Computed values

- rhombohedral Ca3I2LaS3Se2Y2 (R3m): r²SCAN+rVV10, from the optical spectrum free-carrier plasma frequency ω_p 2.86 eV
- hexagonal Ag2Al3Ca (P6/mmm): r²SCAN, from the optical spectrum free-carrier plasma frequency ω_p 5.48 eV
- CaY3BiSe3 (Pm-3m): r²SCAN+rVV10, from the optical spectrum free-carrier plasma frequency ω_p 4.23 eV
- tetragonal AgAlCuMgSe4 (I-4), wavelength: 1064, thickness: 10: r²SCAN+rVV10, from the optical spectrum free-carrier plasma frequency ω_p 1.84 eV
- tetragonal Ca3IrLa (P4/mmm), wavelength: 633, thickness: 10: PBEsol, from the optical spectrum free-carrier plasma frequency ω_p 2.88 eV
- tetragonal HgLiMg4Si (P4/mmm), wavelength: 200, thickness: 10: r²SCAN, from the optical spectrum free-carrier plasma frequency ω_p 4.12 eV
- monoclinic NO15W6 (Pm), wavelength: 555, thickness: 200: PBEsol, from the optical spectrum free-carrier plasma frequency ω_p 3.52 eV
- tetragonal Cu3Te4Zn (I-42m): r²SCAN+rVV10, from the optical spectrum free-carrier plasma frequency ω_p 4.16 eV
- orthorhombic GeLi5MgPd3Sb2 (Imm2): r²SCAN+rVV10, from the optical spectrum free-carrier plasma frequency ω_p 5.35 eV
- rhombohedral C2TaZr (R-3m), wavelength: 633, thickness: 10: PBEsol, from the optical spectrum free-carrier plasma frequency ω_p 6.06 eV
- tetragonal Al14GeTa2Zn3 (P4/nmm): r²SCAN, from the optical spectrum free-carrier plasma frequency ω_p 5.11 eV
- hexagonal La4NdO3 (P63/mmc): r²SCAN, from the optical spectrum free-carrier plasma frequency ω_p 2.12 eV
- orthorhombic AlGe4Pr2 (Pnma), wavelength: 633, thickness: 10: PBEsol, from the optical spectrum free-carrier plasma frequency ω_p 4.19 eV
- tetragonal gallium bismuthide (P4/nmm): r²SCAN+rVV10, from the optical spectrum free-carrier plasma frequency ω_p 8.57 eV
- rhombohedral Ca3O8Sc4 (R-3m): r²SCAN, from the optical spectrum free-carrier plasma frequency ω_p 3.61 eV
- cubic Cu2Mg (Fd-3m): r²SCAN, from the optical spectrum free-carrier plasma frequency ω_p 7.70 eV